ZnMn3O10 (space group P-1) | r²SCAN+U+rVV10 | theoretical lowest direct bandgap 1.99 eV
pyrolusite (MnO2), T = 600 K | r²SCAN+U | median phonon lifetime (heat-carrying modes) 4.5 ps
YCe3Cs3S8 (space group R-3m, no. 166) | HSE06 | theoretical band-gap energy 1.25 eV
GaNa3K6Sb4 (space group P63/mmc, no. 194), Mn_Ga, growth conditions giving the lowest defect formation energy | r²SCAN+rVV10 with HSE06 band edges | defect formation energy at the valence band maximum (q = +1) 0.36 eV | defect formation energy at the valence band maximum (q = 0) 0.43 eV | defect formation energy at the valence band maximum (q = -1) 1.30 eV
AuAgBa2P2 (space group P-6m2, no. 187), 197Au Mössbauer spectrum | r²SCAN+rVV10 | Au quadrupole splitting 5.85 mm/s | electric field gradient Vzz at Au 55.2 ×10²¹ V/m² | EFG asymmetry parameter η at the Au site 0.00
Sr3GeO5 (space group P4/ncc, no. 130), Sb_Ge | r²SCAN with HSE06 band edges | (-/+) level relative to the valence band maximum 2.53 eV | (-/+) level's depth below the conduction band minimum 2.09 eV
InIrCa2C (space group P4/mmm, no. 123) | r2SCAN | electric field gradient Vzz at Ir -70.3 ×10²¹ V/m² | EFG asymmetry parameter η at the Ir site 0.00
RbSb2Se4 (space group P-1) | HSE06 with spin–orbit coupling | intrinsic S at T = 900 K (DOS scattering model) -20 μV K⁻¹